First-principles data

When defect chalcopyrite Al₂CdTe₄ is calculated with LAK, the V/N is 34.7 Å³/atom. We ran r²SCAN on Sn₂AlGaRh₄ in Pmmm and found that its ΔE_f is -0.57 eV per atom. We ran r²SCAN+rVV10 on VCdAg₂S₂Te₂ in Fmm2 and found that its total magnetic moment per atom is 0.14 μB per atom. We ran HSE06+D3(BJ) on Zr₃Te₂ in I4/mmm and found that its V/N is 23.2 Å³/atom. When AlCuPtNi in Pmmm (on the lattice of AgPtCuAl) is calculated with HSE, the theoretical E_g is 0.00 eV. We ran HSE on Pt2AuAl in P4/mmm (on the lattice of Pt2CuAl) and found that its theoretical E_g is 0.00 eV. We ran r²SCAN on ZrBa₆Se₅S₃ in Fmm2 (remark: without LO-TO splitting) and found that its maximum zone-center phonon frequency (no LO-TO splitting) is 257 1/cm. When Al₂GaIn₂As₅ in I-4m2 is calculated with r²SCAN, the density is 4.842 g/cm^3, the mean nearest-neighbor separation is 2.503 Å, the cell parameter a is 4.129 Å, the cell parameter along the c axis is 29.29 Å and the ⟨d_NN⟩ (As site, 4-fold coordination) is 2.533 Å. We ran GGA-PBEsol on K3OCl in P4/mbm and found that its V/N is 26.3 Å³/atom. When Ga2In2N3As in Cm is calculated with PET-OMat-S (machine-learned potential) (remark: without LO-TO splitting), the maximum zone-center phonon frequency (no LO-TO splitting) is 493 1/cm. We ran HSE on Zn₂Hg₂CdTe₅ in R3m (on the lattice of MgHg2Zn2Te5) and found that its theoretical min. direct gap is 0.903 eV. When CuSrBaAs₂ in Cmc2₁ (+3% shear strain between [001] and [010]) is calculated with r²SCAN (remark: doubtful: it relaxed to a cell whose proportions differ from the given one's by over 8%), the lowest zone-center optical phonon frequency (negative if imaginary) is 43.11 1/cm. When ordered PbGe₀.₂₅Sn₀.₇₅ in Cmm2 (+3.6% uniaxial strain along [001], other dimensions held) is calculated with LDA, the density of states within about 0.2 eV of the Fermi energy is 0.209 states/eV per atom, the E_strain is 7.297 meV per atom and the uniaxial stress σ (positive in tension) is 1.777 GPa. We ran BEEF-vdW on Pb₄Mg₂S₅Se in Pmm2 (remark: doubtful) and found that its m_h* (harmonic average over directions) is 0.433 m₀. When Y₂SbSe in R-3m (on the lattice of Sc2SbSe) is calculated with PET-OMat-S (machine-learned potential), the lowest zone-center optical phonon frequency (negative if imaginary) is 160.8 1/cm. When Sr₄GeSe₅ in I4 is calculated with LDA (remark: doubtful), the electron effective mass is 0.41 m₀. When Au₂ScInSi₂ in P-6m2 is calculated with PET-OMAD-S (machine-learned potential), the bulk modulus B is 99 GPa. We ran PET-MAD-S 1.6 (machine-learned potential) on ordered Ta₀.₇₅Nb₀.₂₅N in P-6m2 (remark: without LO-TO splitting) and found that its maximum zone-center phonon frequency (no LO-TO splitting) is 730 1/cm. When SnMg₂SiN₄ in I-42m (-4.5% uniaxial strain along [100], other dimensions held) is calculated with r²SCAN, the static relative permittivity is 8.5. When Ir in R-3m is calculated with GGA-PBEsol, the basal-plane ρλ is 4.282 10⁻¹⁶ Ω m² and the ρλ along the c-axis is 5.385 10⁻¹⁶ Ω m². When Lu₂Ac₂Te₅S in Cm (-0.8% biaxial strain in the (010) plane) is calculated with GGA-PBEsol, the E_strain is 1.265 meV per atom and the direction-averaged in-plane stress σ_ip (positive for tension) is -0.811 GPa. When AlAg₂Lu in Fm-3m is calculated with BEEF-vdW, the V/N is 19.7 Å³/atom. When LiSrP in P4/nmm is calculated with RPA@r²SCAN, the ΔE_f is -1.14 eV per atom. We ran r²SCAN on Zn₂N in Pnnm (on the lattice of Co2N) and found that its density of states within about 0.2 eV of the Fermi energy is 0.319 states/eV per atom.